YWN3 (Pm) was studied in PET-OMat-S (machine-learned potential) (remark: without LO-TO splitting), where its highest zone-center phonon frequency equals 904 cm-1.

Within r2SCAN, ordered Sn0.5Ge2.5Pb (Cmm2) (remark: without LO-TO splitting) is found to have a highest zone-center phonon frequency of 233 cm-1.

KNa2SbO4 (I-42m) was studied in r2SCAN (remark: without LO-TO splitting), where its highest zone-center phonon frequency equals 719 cm-1.

Within PET-MAD-S 1.6 (machine-learned potential), FrInTe2 (P63/mmc) (remark: without LO-TO splitting) is found to have a highest zone-center phonon frequency of 152 cm-1.

CdSiPBi (I212121) ([010] axis strained by +2.4%, remaining dimensions unchanged) was studied in PET-OMat-S (machine-learned potential) (remark: without LO-TO splitting), where its highest zone-center phonon frequency equals 382 cm-1.

SrMgCuSi2 (I-4m2) was studied in PBEsol (remark: without LO-TO splitting), where its highest zone-center phonon frequency equals 399 cm-1.

Within PET-OMat-S (machine-learned potential), Cu2ZnPbS2Se2 (Fmm2) (remark: without LO-TO splitting) is found to have a highest zone-center phonon frequency of 277 cm-1.

Within PBEsol, SrAgBi (I41md) (P = 4 GPa) (remark: without LO-TO splitting) is found to have a highest zone-center phonon frequency of 179 cm-1.

NbMoSeTe3 (P3m1) was studied in rVV10 (remark: without LO-TO splitting), where its highest zone-center phonon frequency equals 265 cm-1.

RuNO2F6 (Cmmm) (at 3 GPa) was studied in r²SCAN+D3(BJ) (remark: without LO-TO splitting), where its highest zone-center phonon frequency equals 2458 cm-1.

Within r2SCAN, AuCuIn4 (P4/mmm) ((110) plane strained biaxially by +1%) (remark: without LO-TO splitting) is found to have a highest zone-center phonon frequency of 162 cm-1.

kotulskite (palladium monotelluride) (+1.2% [1-100] uniaxial strain) was studied in PET-OMat-S (machine-learned potential) (remark: without LO-TO splitting), where its highest zone-center phonon frequency equals 170 cm-1.